Calculations on Sr2SbBr (101) (I41/amd) (t_film = 11.6 Å) with HISS+SOC yield a calculated smallest direct gap of 1.945 eV.

With HISS+SOC, we obtain for a (10-10) slab of BaO (barium monoxide) (~8 Å thick, outermost Ba replaced by Pb) (remark: doubtful: the step to a band edge, which was taken from another method's bands, may not hold here) a calculated smallest direct gap of 2.762 eV.